DFT results

Calculations on CuInF6 (space group P312) with the filling of voids (a learned potential's choice of filling) yield a Li atoms taken up per formula unit of 1.